Σ17 [11̄0] symmetric tilt boundary with (334) boundary planes in CsCl-type NiAl
functional: RPBE
remark: not checked against measurements
specific grain boundary energy: 0.912 J/m2

MoO(OH)Br₂* dissociation into MoOBr₂* and OH* on Mo(111)
functional: optB88-vdW//rev-vdW-DF2
remark: the same calculation in rev-vdW-DF2 missed its lab check
E_a from the adsorbed reactant: 0.25 eV

substitutional Cu on the Ta site in amorphous Ta₄N, averaged over sites
functional: RPBE on r2SCAN geometries
remark: not checked against measurements; a learned potential made the glass; sites were chosen for an easy hop of the host's atom
migration energy for exchange with a neighbouring Ta vacancy: 0.53 eV

SiH3F adsorbed on Si-terminated tetragonal WSi2(112)
functional: rev-vdW-DF2
ΔE_ZPE upon adsorption: 0.02 eV
net adsorbate charge (Bader partitioning of the electron density): -0.05 e
adsorbate-induced work function change, one adsorbate per 1.24 nm²: 0.33 eV
highest harmonic wavenumber of the adsorbate: 2179 cm⁻¹

bare tungsten(110), reaction AlMe3 → AlMe2* + Me* (AlMe3 = trimethylaluminium) at a full inhibitor layer of bis(dimethylamino)dimethylsilane (bound by SiMe2(NMe2)2 → SiC4H12N* + C2H6N*; 1.3 per nm²), less one molecule per cell,, 1.48 nm² periodic slab model
functional: rev-vdW-DF2//r2SCAN+rVV10
remark: not checked against measurements; from a constrained structure, not a true saddle
saddle-point energy relative to the isolated reactants: -1.68 eV
activation barrier from the adsorbed state: 0.21 eV

amorphous ternary oxide containing indium and zinc in a mole ratio of 1 to 5, O atom (bonded to 1 In and 3 Zn; 3.06 Å from the defect) at interstitial H (charge -1; as a hydroxyl; nearest metals Zn at 2.4 Å, Zn at 2.4 Å, Zn at 2.6 Å, Zn at 2.8 Å and Zn at 2.9 Å)
functional: LAK on r2SCAN geometries
remark: such values missed their lab check; a learned potential made the glass; it may ionize in a larger cell; metals trap two of the electrons, and in HSE06 such forms are almost never as stable as charge +1; includes a lasting rearrangement of the glass
¹⁷O quadrupole coupling constant (C_Q): 1.39 MHz

gaseous C6HF5, name: pentafluorobenzene
functional: r2SCAN-D4//ωB97X-D3(BJ)
remark: this method's mean absolute error is over its lab check's limit
vertical ionization potential: 9.48 eV
EA_adiab: 0.35 eV

zinc-blende GaP (F-43m), O on P's site, charge -1, no free-carrier scattering, 1e20 defects/cm³
functional: r2SCAN + T-matrix and Boltzmann transport
remark: this method missed its lab check on dopants that give free carriers; the defect's scattering is probably a little low
mode-averaged phonon-defect scattering rate at 0.5 THz with only the interatomic force constants (IFCs) perturbed: 0.036 ns⁻¹
mode-averaged phonon-defect scattering rate at 1 THz with only the interatomic force constants (IFCs) perturbed: 0.67 ns⁻¹
mode-averaged phonon-defect scattering rate at 1.5 THz with only the interatomic force constants (IFCs) perturbed: 5.3 ns⁻¹
mode-averaged phonon-defect scattering rate at 2 THz with only the interatomic force constants (IFCs) perturbed: 59 ns⁻¹
mode-averaged phonon-defect scattering rate at 3 THz with only the interatomic force constants (IFCs) perturbed: 82 ns⁻¹

polar orthorhombic ZrO₂ (space group Pca2_1) with 6.25% of the cations replaced by Y and 6.25% by Nb, (001)-oriented film at 0% epitaxial strain, biaxial, one Zr₂₈Y₂Nb₂O₆₄ special quasirandom structure, uniform switching through the Pbcm phase, oxygen ions passing through the cation planes
functional: r2SCAN+rVV10
volume per cation at the transition state: 33.27 Å^3
theoretical VBM–CBM gap (at the transition state): 3.7 eV

gas-phase fragmentation reaction [InF(OH)]⁺ → [OH]⁺ + InF
functional: ωB97M-V//ωB97X-D3(BJ)
remark: not checked against measurements
dissociation energy at 0 K: 6.15 eV

aluminum nitride, Mo substituting for Al (Mo_Al), q = +1, S = 2/2, without phonon–carrier scattering, n_def = 1×10²⁰ cm⁻³
functional: HSE06 (partly with r2SCAN force constants) + T-matrix and Boltzmann transport
remark: the same calculation in r2SCAN missed its lab check on dopants that give free carriers; the defect's scattering is probably a little low; leaves out scattering by the defect's spin or reorientation
lattice thermal conductivity perpendicular to the c axis at room temperature: 134 W/m·K
κ_L ∥ c at room temperature: 130 W/m·K

isolated rhodium adatom at an A step on Rh(111)
functional: transition-state theory on RPBE with PBEsol's prefactor
remark: the same calculation in r2SCAN+rVV10 missed its lab check on barriers; the prefactor is assumed, and may be tenfold off
step-down rate per path via exchange with a step-edge atom at 25 °C: 160000 s⁻¹
step-down rate per path via exchange with a step-edge atom at 100 °C: 4.5e+06 s⁻¹
step-down rate per path via exchange with a step-edge atom at 250 °C: 1.9e+08 s⁻¹
step-down rate per path via exchange with a step-edge atom at 400 °C: 1.6e+09 s⁻¹

Si-N cleavage reaction in silicon nitride wet etching by aqueous OH⁻ (model cluster Si(NH₂)(OH)₂-NH₂), microsolvated by 3 extra waters, 1 mol/L etchant, associative route
functional: B3LYP-D4/C-PCM
remark: this method missed its lab check; ωB97M-V's Si-N barriers are far below those from measured etch rates
ΔG at 25 °C from the lower to the upper of the two points defining the ωB97M-V barrier: 54.9 kJ/mol

bare ruthenium(0001), (ethylcyclopentadienyl)(pyrrolyl)ruthenium adsorbed, 1.01 nm² periodic slab model
functional: transition-state theory on rev-vdW-DF2//r2SCAN+rVV10
remark: this method missed its lab check on desorption; crowded by its periodic images; the adsorbed molecule has a nearly broken bond
Arrhenius activation energy for molecular desorption (250 °C): 3.92 eV
decadic logarithm of the molecular desorption rate constant in s⁻¹ at 150 °C: -28.1
decadic logarithm of the molecular desorption rate constant in s⁻¹ at 250 °C: -19.1
decadic logarithm of the molecular desorption rate constant in s⁻¹ at 350 °C: -13.1
decadic logarithm of the molecular desorption rate constant in s⁻¹ at 450 °C: -8.7

am-In₂O₃, O atom (bonded to 3 In; 2.92 Å from the defect) at interstitial H (charge -1; as a hydroxyl; nearest metals In at 2.7 Å, In at 2.7 Å, In at 2.8 Å, In at 3.0 Å and In at 3.1 Å)
functional: LAK on r2SCAN geometries
remark: such values missed their lab check; a learned potential made the glass; it may ionize in a larger cell; metals trap two of the electrons, and in HSE06 such forms are almost never as stable as charge +1
¹⁷O quadrupole coupling constant (C_Q): 3.80 MHz

amorphous HfO₂ with 6.7 OH groups/nm², C atom (bonded to H, N and 2 C; one of 2 alike) of intact adsorbed SiH3(NiPr2), adsorbed at a surface density of 0.84 × 10¹⁴ per cm²
functional: PBEsol ΔSCF on r2SCAN+rVV10 geometries
remark: its lab check passed, but had no case like this; one small patch, and a learned potential made the glass
carbon 1s ionisation energy referred to the adsorbate-free surface's vacuum level after calibration against a single measured line: 290.53 eV

acid hydrolysis of the In–O bond in the In₂O₃ cluster model In(OH)F(H₂O)-OIn(OH)₂(H₂O) by aqueous H₃O⁺, hydrolysis reaction, 3 additional explicit waters, etchant concentration 1 mol/L
functional: ωB97M-V/SMD//B3LYP-D4
remark: this method missed its lab check; the change with temperature is unreliable; the metal has fewer neighbors than in many solids, so may react far more easily than its film; the metal may hold too few waters; ωB97M-V's barriers on metals are below measured ones; forms with a further bridge, which can be much lower, were left out
Gibbs energy of activation at 80 °C taken as the largest increase from the reactants or any preceding minimum: 60.4 kJ/mol
log10 of the Eyring rate constant per bond (s⁻¹) at 80 °C and 1 M etchant: 3.9
Gibbs energy of activation at 160 °C taken as the largest increase from the reactants or any preceding minimum: 63.0 kJ/mol
log10 of the Eyring rate constant per bond (s⁻¹) at 160 °C and 1 M etchant: 5.4

interstitial H in amorphous In-Ga-Zn oxide (In:Ga:Zn = 1:3:6), 154-atom sample no. 2
functional: HSE06 (relaxed in HSE06)
remark: a learned potential made the glass; the activation energy is too high, to judge by measurements
percolation threshold energy for long-range hopping above the most stable site, charge state +1: 1.30 eV

the gas-phase dissociative ionization e⁻ + WCl5(NEtMe) → WCl4(NEtMe)⁺ + Cl + 2 e⁻
functional: PBE0-D3(BJ)//ωB97X-D3(BJ)
remark: not checked against measurements
0 K thermochemical limit for the reaction: 9.87 eV

TiO₂ (rutile phase, 8-f.u. supercell, 6 Ti replaced with Hf), one SQS supercell relaxed to zero stress, Cm symmetry, parent rutile axes, a ≤ b
functional: r2SCAN+rVV10
remark: not checked against measurements; the cell is polar, so this may be a frozen ferroelectric's response; undoped rutile TiO2 comes out much too soft; includes local shifts around the defects
ionic contribution to the polarization based on formal charges: 6.8 μC/cm²

H₃O⁺-assisted cleavage of the Si–N bond of SiH(OH)₂-NHSiH₃ (a Si3N4 model cluster) by HF in water, associative route in 1 M pre-associated etchant with 3 extra explicit solvent waters
functional: PBE0-D3(BJ)/SMD//B3LYP-D4
remark: this method missed its lab check
free energy of the pre-reaction complex with respect to the isolated reactants at 25 °C: 16.3 kJ/mol
ΔG_TS1 referenced to the separate reactants (Si–F bond making and H transfer, T = 25 °C): 28.5 kJ/mol
Gibbs free energy change for forming the intermediate adduct from the separated reactants at 25 °C: -25.4 kJ/mol
G(TS2) − G(separated reactants) for the Si–N bond-breaking step at 25 °C: -15.5 kJ/mol
free energy of the product complex with respect to the isolated reactants at 25 °C: -64.6 kJ/mol

gaseous SbBr2(NH2), name: amidodibromoantimony
functional: ωB97X-D3(BJ)
minimum Sb–Br distance between central atom and ligand: 2.474 Å
maximum centre-to-ligand Sb–Br distance: 2.503 Å
interatomic distance d(Sb-N): 1.993 Å
Br-Sb-Br bond angle: 97 deg
smallest angle subtended at antimony by its bromine and nitrogen neighbours: 93 deg
largest bromine–antimony–nitrogen bond angle: 101 deg

the gas-phase ion-pair formation e⁻ + SrMe → Sr⁺ + CH3⁻ + e⁻
functional: PBE0-D3(BJ)//ωB97X-D3(BJ)
remark: not checked against measurements
0 K thermochemical limit for the reaction: 7.22 eV

amorphous indium gallium zinc oxide with an atomic ratio of In:Ga:Zn = 2:1:2, Ga atom (bonded to 5 O; 3.35 Å from the defect) at an O vacancy (charge 0; the missing O was bonded to 1 In and 2 Ga; nearest metals Ga at 1.2 Å, In at 1.9 Å, Ga at 2.1 Å, Ga at 3.3 Å and Zn at 3.4 Å)
functional: r2SCAN
remark: not checked against measurements; a learned potential made the glass; it may ionize in a larger cell; with the core hole its sign may differ
initial-state ΔBE(Ga 1s) vs. the Ga mean in the defect-free film: -0.06 eV
initial-state gallium 1s core-electron binding energy minus that of the same atom without the defect: 0.02 eV

bare copper(111), reaction HfCp(NMe2)3 → C11H22HfN3* + H* (by C-H scission; HfCp(NMe2)3 = (cyclopentadienyl)tris(dimethylamido)hafnium) at a full inhibitor layer of methanesulfonic acid (bound by MeSO3H → CH3SO3* + ½ H2; 5.4 per nm²), less one molecule per cell,, 1.48 nm² periodic slab model
functional: rev-vdW-DF2//r2SCAN+rVV10
remark: not checked against measurements; the inhibitors move aside, over an unknown barrier; the reference layer relaxed to a lower form
adsorbed-product state energy with respect to the isolated reactants: -0.85 eV

the gas-phase dissociative ionization e⁻ + MgF(OH) → MgF⁺ + OH + 2 e⁻
functional: ωB97M-V//ωB97X-D3(BJ)
remark: not checked against measurements
0 K thermochemical limit for the reaction: 12.42 eV

amorphous In-Ga-Zn oxide (In:Ga:Zn = 10:1:1), O atom (of a hydroxyl; neighbours In at 2.07 Å (which has 6 O), In at 2.26 Å (6 O); H at 0.984 Å; 0.98 Å from the defect) at interstitial H (charge +1; as a hydroxyl; nearest metals Ga at 2.4 Å, In at 2.6 Å, In at 2.9 Å, In at 3.1 Å and In at 3.3 Å)
functional: r2SCAN
remark: not checked against measurements; a learned potential made the glass; includes a lasting rearrangement of the glass; without the cell's charged background, about 0.2 eV higher per unit of positive charge; with the core hole its sign may differ
initial-state ΔBE(O 1s) vs. the O mean in the defect-free film: 0.46 eV
initial-state oxygen 1s core-electron binding energy minus that of the same atom without the defect: 0.62 eV

(Lu, Ta)-codoped t-Hf₀.₅Zr₀.₅O₂ (P42/nmc) with dopants on 3.12% and 3.12% of cation sites, respectively, zero stress, one Hf₁₅Zr₁₅LuTaO₆₄ special quasirandom structure (SQS)
functional: PBEsol
remark: not checked against measurements
theoretical VBM–CBM gap (counting any defect levels): 3.8 eV

Ir(111)-(2×2) with 0.25 ML of O in fcc sites, C atom (bonded to 2 O and C, and to O of the surface) of intact adsorbed CF3COOH, adsorbed at a surface density of 0.98 × 10¹⁴ per cm²
functional: r2SCAN on r2SCAN+rVV10 geometries
remark: at best metastable, as a reacted form is lower; a bond of the surface opens
C Bader charge (ground state): 1.67 e
final-state Bader charge of C, including the core-hole charge: 0.51 e
number of electrons gained by the adsorbate on core-hole formation from Bader analysis, which overestimates the charge transfer: 1.12

Mo(NH)* → MoN* + H* on the Mo/N-terminated β-Mo₂N(001) surface
functional: RPBE//rev-vdW-DF2
remark: the program warned about an electronic state
E_a from the adsorbed reactant: 0.88 eV

amorphous SiO₂ with 4.1 OH/nm², reaction O-H* + Ru(dmpd)2 → O-Ru(dmpd)* + Hdmpd (Ru(dmpd)2 = bis(2,4-dimethylpentadienyl)ruthenium) at a full inhibitor layer of bis(dimethylamino)dimethylsilane (bound by SiMe2(NMe2)2 + H* → SiC4H12N* + C2H7N; 2.1 per nm²), surface cell area 1.45 nm², p = 10 Pa
functional: transition-state theory on r2SCAN+rVV10
remark: not checked against measurements; one patch of a glass that a learned potential made; the separated products may be too high; the slab has a lower form; with estimated vibrations
−k_B d ln k_des/d(1/T) of the gaseous product at 250 °C: 0.92 eV
log10(ν_des / s⁻¹) of the gaseous product at 250 °C: 19.7
log10 of the desorption rate constant of the gaseous product in s⁻¹ at 250 °C: 10.8

Sb adatom on a free-standing 1T-SnS₂ monolayer containing a single top-layer S vacancy, as adsorbed, bottom-side approach
functional: r2SCAN+rVV10
remark: this method missed its lab check
height above the mid-plane of the sheet: -2.37 Å